Computed values

r²SCAN+U run on Ti4O7 [#1] finished: mass per unit volume = 4.26 g/cc, E_compound − E_competing phases = 4 meV per atom [measured: Ti4O7 (room-temperature triclinic, P-1): density = 4.32 g/cm³ (298 K, X-ray density)]
DFT (r2SCAN) run on Ba3SbBO3 [#194] finished: mass per unit volume = 4.96 g/cc, E_compound − E_competing phases = -49 meV per atom, cohesive energy E_c = 5.46 eV per atom